Simulation summary

## VTaS₅ [I4mm], at the lattice parameters of TaNbS₅
r²SCAN results
nearest-neighbor distance averaged over all atoms: 2.293 Å
mean bond length between the V site and its 5 nearest neighbours: 2.304 Å

## NbNi₃Li₂O₈ [P6₃mc], -4.5% biaxial strain parallel to (0001), zero out-of-plane strain
PBE results
nearest-neighbor distance averaged over all atoms: 1.834 Å
minimum first-shell coordination distance d_min of Ni: 1.843 Å
maximum distance from Ni to its first-shell neighbors: 1.980 Å

## ordered PbS₀.₉Se₀.₁ [C2/m], +4.5% strain applied along the [001] axis
r²SCAN results
remark: doubtful: the cell's symmetry or starting geometry may have kept it from a lower structure
nearest-neighbor distance averaged over all atoms: 2.971 Å
minimum first-shell coordination distance d_min of S: 2.959 Å
maximum distance from S to its first-shell neighbors: 3.055 Å

## orthorhombic perovskite RuSrO₃, +2.4% biaxial strain parallel to (100), zero out-of-plane strain
r²SCAN results
nearest-neighbor distance averaged over all atoms: 2.114 Å
minimum first-shell coordination distance d_min of Ru: 2.005 Å
maximum distance from Ru to its first-shell neighbors: 2.039 Å

## MoPdTe₄ [P3̄m1], at the lattice parameters of PtMoTe₄
rev-vdW-DF2 results
nearest-neighbor distance averaged over all atoms: 2.732 Å
mean bond length between the Pd site and its 6 nearest neighbours: 2.679 Å

## CuPr₂O₄ [I4/mmm], +3.6% [100]/[001] shear strain
PBEsol results
nearest-neighbor distance averaged over all atoms: 2.151 Å
minimum first-shell coordination distance d_min of O: 1.955 Å
maximum distance from O to its first-shell neighbors: 2.322 Å

## WVSi₄ [C2/m], +3% biaxial strain parallel to (001), zero out-of-plane strain
PBE results
nearest-neighbor distance averaged over all atoms: 2.616 Å
minimum first-shell coordination distance d_min of V: 2.605 Å
maximum distance from V to its first-shell neighbors: 2.697 Å

## Bi3SbSTe5 [P1], +2.25% shear strain between [010] and [100]
r2SCAN+D3(BJ) results
nearest-neighbor distance averaged over all atoms: 2.929 Å
minimum first-shell coordination distance d_min of S: 2.543 Å
maximum distance from S to its first-shell neighbors: 2.883 Å

## Al₃In₃P₄As₂ [Cm], at the lattice parameters of In₃Ga₃P₄As₂
PBE results
nearest-neighbor distance averaged over all atoms: 2.447 Å
mean bond length between the Al site and its 4 nearest neighbours: 2.465 Å

## xenotime YPO4 [I41/amd], +4.5% shear strain between [100] and [001]
r²SCAN results
nearest-neighbor distance averaged over all atoms: 1.663 Å
minimum first-shell coordination distance d_min of P: 1.538 Å
maximum distance from P to its first-shell neighbors: 1.544 Å

## NbWSe3Te [P3m1], +3% biaxial strain in the (0001) plane, other dimensions held
PBE+D3(BJ) results
nearest-neighbor distance averaged over all atoms: 2.616 Å
minimum first-shell coordination distance d_min of W: 2.580 Å
maximum distance from W to its first-shell neighbors: 2.581 Å

## ScBN₂ [Pmmn], at the lattice parameters of AlBN₂
rev-vdW-DF2 results
nearest-neighbor distance averaged over all atoms: 1.532 Å
mean bond length between the Sc site and its 3 nearest neighbours: 1.868 Å

## Al₂In₂N₃P [Pm], at the lattice parameters of Ga₂Al₂N₃P
PBEsol results
nearest-neighbor distance averaged over all atoms: 1.963 Å
mean bond length between the In site and its 4 nearest neighbours: 2.141 Å

## W2CAl [R-3m], on the lattice of W2CSi
r²SCAN results
nearest-neighbor distance averaged over all atoms: 2.267 Å
mean bond length between the Al site and its 12 nearest neighbours: 2.825 Å

## ordered Ta₀.₅Nb₀.₅Al₃ [Cmmm], -2.25% biaxial strain parallel to (010), zero out-of-plane strain
PBEsol results
nearest-neighbor distance averaged over all atoms: 2.643 Å
minimum first-shell coordination distance d_min of Al: 2.642 Å
maximum distance from Al to its first-shell neighbors: 2.838 Å

## SnTiSe₂Te₂, 2D form
PBE results
nearest-neighbor distance averaged over all atoms: 2.667 Å
geometric thickness (center to center of the outermost atoms): 3.356 Å
lattice parameter a: 3.779 Å
lattice constant b: 6.915 Å
mean bond length between the Ti site and its 6 nearest neighbours: 2.694 Å

## ordered Ge₀.₅Si₂.₅N₄ [Pm], +1.12% [001]/[010] shear strain
PBE results
nearest-neighbor distance averaged over all atoms: 1.749 Å
minimum first-shell coordination distance d_min of Si: 1.724 Å
maximum distance from Si to its first-shell neighbors: 1.768 Å

## Mn3O4 [Fdd2], -2.4% uniaxial strain along [001], other dimensions held
PBEsol results
nearest-neighbor distance averaged over all atoms: 1.899 Å
minimum first-shell coordination distance d_min of Mn: 1.881 Å
maximum distance from Mn to its first-shell neighbors: 1.974 Å

## Cd3Se2Te [P3m1], +1.2% shear strain between [1-100] and [11-20]
PBE results
nearest-neighbor distance averaged over all atoms: 2.712 Å
minimum first-shell coordination distance d_min of Te: 2.816 Å
maximum distance from Te to its first-shell neighbors: 2.866 Å

## GaScIn₂O₆ [P6̄m2], at the lattice parameters of In₂ScAlO₆
PBEsol results
nearest-neighbor distance averaged over all atoms: 2.015 Å
mean bond length between the Ga site and its 5 nearest neighbours: 1.935 Å

## FeC2N2S2 [P-1], +1.6% biaxial strain in the (001) plane, other dimensions held
rVV10 results
nearest-neighbor distance averaged over all atoms: 1.421 Å
minimum first-shell coordination distance d_min of C: 1.177 Å
maximum distance from C to its first-shell neighbors: 1.177 Å

## AlNiWRu [F4̄3m], at the lattice parameters of RuCoNiAl
PBEsol results
nearest-neighbor distance averaged over all atoms: 2.487 Å
mean bond length between the W site and its 8 nearest neighbours: 2.487 Å

## GeSb2STe3, sheet, +1.6% uniaxial strain along a shortest lattice vector, other dimensions held
PBEsol results
nearest-neighbor distance averaged over all atoms: 2.875 Å
geometric thickness (center to center of the outermost atoms): 10.35 Å
minimum first-shell coordination distance d_min of Ge: 2.775 Å
maximum distance from Ge to its first-shell neighbors: 2.790 Å

## W2MoS4Se2, sheet, +2% biaxial strain in its plane
PBEsol results
nearest-neighbor distance averaged over all atoms: 2.434 Å
geometric thickness (center to center of the outermost atoms): 3.253 Å
minimum first-shell coordination distance d_min of Se: 2.525 Å
maximum distance from Se to its first-shell neighbors: 2.537 Å

## MnSe₂ [Pnma], at the lattice parameters of MnS₂
PBEsol results
nearest-neighbor distance averaged over all atoms: 2.321 Å
mean bond length between the Se site and its 3 nearest neighbours: 2.345 Å

## MoW₂Te₆, 2D form
PBEsol results
nearest-neighbor distance averaged over all atoms: 2.709 Å
geometric thickness (center to center of the outermost atoms): 3.624 Å
lattice parameter a: 3.495 Å
lattice constant b: 18.16 Å
mean bond length between the Te site and its 3 nearest neighbours: 2.711 Å

## ZrRh3 [Pm-3m], on the lattice of VRh3
PBEsol results
nearest-neighbor distance averaged over all atoms: 2.655 Å
mean bond length between the Zr site and its 12 nearest neighbours: 2.655 Å

## ordered Mg₀.₂₅Cd₀.₂₅Zn₀.₅O [P3m1], -2.25% biaxial strain parallel to (0001), zero out-of-plane strain
PBEsol results
nearest-neighbor distance averaged over all atoms: 1.964 Å
minimum first-shell coordination distance d_min of Mg: 1.944 Å
maximum distance from Mg to its first-shell neighbors: 1.958 Å

## Mn3SeTe2 [Imm2], on the lattice of Zn3SeTe2
PBEsol results
nearest-neighbor distance averaged over all atoms: 2.507 Å
mean bond length between the Mn site and its 4 nearest neighbours: 2.570 Å

## ordered Mg₀.₅Zn₀.₅F₂ [P4̄2₁m], +2% biaxial strain parallel to (001), zero out-of-plane strain
PBE results
nearest-neighbor distance averaged over all atoms: 2.044 Å
minimum first-shell coordination distance d_min of Mg: 2.036 Å
maximum distance from Mg to its first-shell neighbors: 2.075 Å

## ScFe3Mn3Sn6 [P6mm], +1.5% biaxial strain in the (0001) plane, other dimensions held
PBE results
nearest-neighbor distance averaged over all atoms: 2.761 Å
minimum first-shell coordination distance d_min of Sn: 2.717 Å
maximum distance from Sn to its first-shell neighbors: 3.044 Å

## ordered MnSe₀.₅Te₀.₅, 2D form
PBEsol results
remark: not the ground state
nearest-neighbor distance averaged over all atoms: 2.399 Å
geometric thickness (center to center of the outermost atoms): 3.584 Å
lattice parameter a: 3.790 Å
mean bond length between the Mn site and its 7 nearest neighbours: 2.522 Å